Simulation summary

formula, method, work of separation (WoS) [J/m2], minimum interfacial distance [angstrom], interface dipole [eV]
β-BaO2H2(001)/cubic germanium(111), r2SCAN+rVV10, 0.809, 1.84, -1.42